First-principles data

We ran PBEsol on monoclinic In₂GaAlSbP₃ in Pm, #6 and found that its hole mass (harmonic mean over directions) is 0.164 m_e, its shear modulus (Hill average) is 33.69 GPa, its Young's modulus (Hill average) is 86.55 GPa, its highest zone-centre vibration of the computed cell is 400.1 cm⁻¹, its energy of mixing from Ga3AlSbP3 and In3AlSbP3 in the Pm structure is -21.26 meV/atom and its Poisson's ratio (Hill average) is 0.284. We ran GFN1-xTB (tight binding) on PbSi5C6 in P-4m2 (remark: doubtful) and found that its hole mass (harmonic mean over directions) is 1.037 m_e. When monoclinic SnGe₂SiO₈ in C2/m, #12 is calculated with LDA, the hole mass (harmonic mean over directions) is 1.339 m_e. When monoclinic K₂ZnCdSTe₂ in Cm, #8 is calculated with TASK, the hole mass (harmonic mean over directions) is 0.651 m_e. When AgGaGeSe4 in I-4 is calculated with PBEsol, the hole mass (harmonic mean over directions) is 0.247 m_e, the shear modulus (Hill average) is 19.85 GPa, the Young's modulus (Hill average) is 50.33 GPa, the elastic constant C11 is 51.17 GPa and the elastic constant C12 is 22.93 GPa. When SiGeS4 in I41/a is calculated with M11-L, the hole mass (harmonic mean over directions) is 1.021 m_e. When LiZrPdIn in F-43m is calculated with mTASK, the hole mass (harmonic mean over directions) is 0.542 m_e. We ran OFR2 on Zn2Pb2SeS3 in Pm and found that its hole mass (harmonic mean over directions) is 0.777 m_e.